DFT results

Q: What does r²SCAN+D3(BJ) give for IrBaAs2(001) (space group Cmcm, orthorhombic) (4.5-Å-thick slab)?
A: The WF is 2.8 eV.

Task: estimate the vdW-DF-cx result for a two-dimensional (2D) nanosheet of AlCrSe3 (space group Cmc21, orthorhombic) (N = 2 layers).
Answer: largest single-site spin moment (m_max) 2.991 μB

Task: estimate the PBEsol result for Al2BaS2Se2 (space group Cccm, orthorhombic) (remark: doubtful).
Answer: electron effective mass m* 0.62 m_0

Task: estimate the r2SCAN result for Sc4ZnPt7 (space group C2) (far pair).
Answer: cell length a 5.616 Å, b-axis length 24.79 Å, lattice parameter c 5.627 Å and closest separation of the Zn atom pair 5.081 Å

Q: What does r²SCAN+D3(BJ) give for the (101) surface of CaCl2 (space group P42/mnm) (10.4 Å film)?
A: The valence band maximum below the vacuum level is 7.5 eV.

Q: What does r2SCAN give for a neutral native N interstitial in AlGa7N5P3 (space group Pm, monoclinic) (32-atom simulation cell)?
A: The largest displacement magnitude among host-lattice atoms is 0.660 Å.

Task: estimate the PBEsol result for a neutral S-on-Sn antisite in Nb3SnS6 (space group P6322) (40-atom cell).
Answer: electronic DOS in a window of about ±0.4 eV centered on the Fermi energy 0.411 states/eV per atom

Task: estimate the MS1 result for ZnAuMg2Ba(100) (space group I4mm, tetragonal) (4.5-Å-thick slab).
Answer: WF 2.6 eV

Q: What does r2SCAN give for a neutral vanadium antisite on the Cu site in CuV3 (space group Pm-3n, cubic) (32-atom simulation cell)?
A: The electronic DOS in a window of about ±0.4 eV centered on the Fermi energy is 1.085 states/eV per atom, the spin polarization ratio near the Fermi energy is 11.40 %, the total spin moment per cell is 9.93 μB and the largest single-site spin moment (m_max) is 0.508 μB.

Q: What does LDA give for a Hg substitutional on In in InPd7 (space group Fm-3m, cubic) (substitution level 1/4)?
A: The electronic DOS in a window of about ±0.4 eV centered on the Fermi energy is 1.241 states/eV per atom.

Task: estimate the r2SCAN result for AlTi4GeN2(11-20) (space group P-6m2, hexagonal) (7.4-Å-thick slab).
Answer: WF 3.5 eV

Task: estimate the PBEsol result for Ge substituting for Si in K2SiP2 (space group Ibam) (1 in 6).
Answer: substitution energy 0.6 eV

Q: What does WC give for Cu substituting for Mg in Ca2MgO3 (space group P-3m1) (1 in 4)?
A: The total spin moment per cell is 1 μB and the largest single-site spin moment (m_max) is 0.567 μB.

Task: estimate the PET-OMat-S (machine-learned potential) result for a neutral Ag-on-Al antisite (site 4 of 4) in Ag5CuAl4 (space group Pm) (40-atom cell, from the pure elements).
Answer: formation energy E_f 0.1 eV

Task: estimate the PBEsol result for PbSnPd2F12 (space group R-3m, rhombohedral).
Answer: average volume per atom 13 Å³/atom

Q: What does LDA give for W substituting for Ta (site 2 of 2) in Ti3Ta2NbRu6 (space group P4mm) (1 in 4) (remark: doubtful: it includes the strain energy of another functional's geometry)?
A: The substitution energy is 1.1 eV.

Task: estimate the r2SCAN result for Ta2CN (space group Cmc21, orthorhombic).
Answer: electronic DOS in a window of about ±0.2 eV centered on the Fermi energy 0.508 states/eV per atom

Q: What does SG4 give for the (010) surface of CaNb2O6 (space group C2/m) (5.7 Å film)?
A: The conduction band minimum below the vacuum level is 2.9 eV.

Task: estimate the AM05 result for Cu2NiPd (space group R-3m, rhombohedral).
Answer: magnetization M 0.0 μB per atom

Task: estimate the GAM result for a Sb substitutional on S (next to 2 In and 1 Sc) in InScS3 (space group Cc, monoclinic) (substitution level 1/18) (remark: doubtful).
Answer: theoretical largest gap near E_F 0.436 eV

Task: estimate the PBEsol result for PdCoFeMn (space group P4mm, tetragonal).
Answer: C12 104.4 GPa, C13 171.2 GPa, C33 232.0 GPa, C44 116.0 GPa, largest single-site spin moment (m_max) 2.678 μB and isotropic Poisson ratio (VRH) 0.322

Task: estimate the r2SCAN result for the neutral Th vacancy in Fe2ThGe2 (space group I4/mmm, tetragonal) (25-atom simulation cell).
Answer: electronic DOS in a window of about ±0.4 eV centered on the Fermi energy 0.844 states/eV per atom

Task: estimate the PET-OMat-S (machine-learned potential) result for Al4Ru5Cr(110) (space group P4/mmm, tetragonal) (8.4-Å-thick slab).
Answer: surface energy σ 2.2 J/m²

Task: estimate the vdW-DF3-opt2 result for Cd2Mg2SeTe3 (space group Pm, monoclinic).
Answer: average volume per atom 33 Å³/atom

Q: What does HSE06 give for the (100) surface of Ag2SbS3 (space group Imm2) (9.2 Å film)?
A: The conduction band minimum below the vacuum level is 4.2 eV.

Task: estimate the HSE06 result for BiBaBO4(001) (space group C2/m, monoclinic) (12.8-Å-thick slab).
Answer: theoretical band gap E_g 4.7 eV

Q: What does HSE06 give for ZnHg3CdSe5(100) (space group Imm2, orthorhombic) (8.5-Å-thick slab)?
A: The theoretical smallest valence-to-conduction band gap at the same k-point is 1.577 eV.

Task: estimate the HSE06 result for GdOCl(100) (space group P4/nmm, tetragonal) (5.8-Å-thick slab).
Answer: largest single-site spin moment (m_max) 6.852 μB

Task: estimate the HSE06 result for TaGaO4 (space group I41md, tetragonal).
Answer: average volume per atom 11 Å³/atom

Task: estimate the HSE06 result for a neutral Si-on-Pt antisite (site 2 of 3) in Ca2ScPt4Si3 (space group C222) (30-atom cell, from the pure elements) (remark: doubtful: it includes the strain energy of another functional's geometry).
Answer: formation energy E_f 1.8 eV

Q: What does r²SCAN+SOC give for a Mo substitutional on Sc in ZrScN2 (space group P4/mmm, tetragonal) (substitution level 1/8)?
A: The substitution energy is 3.8 eV.

Task: estimate the HSE06 result for In8AuPd6(10-11) (space group R-3, rhombohedral) (12.5-Å-thick slab).
Answer: theoretical band gap E_g 0.0 eV